DFT results

Formula & Symmetry & Case & Theory & Remark & Result \\
\hline
Cs1 I3 Yb1 & #62 & point defect Br_I (4-fold site), 1/24 substitution & HSE06 & doubtful & computed largest energy gap near the Fermi level 3.348 eV; computed E_LUMO − E_HOMO 3.348 eV \\
ordered Sn0.5Ge0.5Te & #8 & - & r²SCAN & - & computed largest energy gap near the Fermi level 0.354 eV; computed E_LUMO − E_HOMO 0.354 eV \\
ZnWO4 & P2/c & P substituting for Zn, 1 in 8 & CAM-B3LYP & doubtful & computed largest energy gap near the Fermi level 4.784 eV \\
Ca2 O7 Ta2 & #12 & - & LDA & - & computed largest energy gap near the Fermi level 4.497 eV; computed E_LUMO − E_HOMO 4.497 eV \\
O2 Pd1 Ra1 & #63 & point defect Se_O, 1/16 substitution & HSE06 & - & computed largest energy gap near the Fermi level 2.232 eV; computed E_LUMO − E_HOMO 2.232 eV \\
Br1 Cs1 O3 & #160 & point defect S_Br, 1/9 substitution & TM & doubtful & computed largest energy gap near the Fermi level 2.193 eV \\
ordered Hg0.25Zn0.75Te & #160 & point defect Sb_Te (site 4 of 4), 1/16 substitution & HSE06 & - & computed largest energy gap near the Fermi level 1.122 eV; computed E_LUMO − E_HOMO 0.000 eV \\
Al1 Ga1 N3 Sc1 & #186 & point defect O_N (next to 3 Al and 1 Sc), 1/18 substitution & r2SCAN+D3(BJ) & doubtful: the moment doesn't fit the electron count, so bands are partly filled on this k-mesh & computed largest energy gap near the Fermi level 2.747 eV; computed E_LUMO − E_HOMO 0.000 eV \\